Calculated properties

InCrB<sub>2</sub>O<sub>6</sub> (space group R-3) / r2SCAN+U / theoretical band gap E<sub>g</sub> 3.52 eV
AlNa<sub>2</sub>GeO<sub>3</sub>N (space group Pmn2<sub>1</sub>) / a calculation of effective masses (r2SCAN on HSE06's structure, without spin-orbit coupling) / electron density-of-states effective mass 0.37 m_e / valence-band DOS effective mass 5.36 m_e / mean hole effective mass m<sub>h</sub>* 2.87 m_e / smallest vertical gap to the next band up among states near the conduction band edge 2.84 eV / lightest principal electron mass 0.32 m_e / effective electron mass m<sub>n</sub>* in the direction of largest mass 0.42 m_e
ZrY<sub>3</sub>O (space group Pm-3m) / DFT (r2SCAN) / theoretical band gap E<sub>g</sub> 0.00 eV
Au<sub>5</sub>IrFe<sub>2</sub> (space group P4/mmm) / DFT (r2SCAN) / magnetic moment 0.00 Bohr magnetons per atom